{"compound": "Sc₆GeS₃", "space_group": "P2₁/m", "method": "r2SCAN", "calculated Eg [eV]": 0.00}